{"formula": "TMS-functionalized α-cristobalite SiO2(101) with 2.4 O-TMS and 2.4 OH per nm²", "case": "F atom (bonded to C of the surface; accepting an H bond from O) of reacted XeF2 (split into Xe (with no bond to the surface), F (on Si) and CH3F (with CH3 from the slab, with no bond to the surface)), adsorbed at an areal density of 0.61/nm²", "xc": "r²SCAN ΔSCF on r²SCAN+rVV10 geometries", "remark": "its lab check passed, but had no case like this; one of several forms of this termination; other products may be lower", "F 1s binding energy (referenced to the vacuum level of the adsorbate-free surface, calibrated to one measured line) [eV]": 691.63}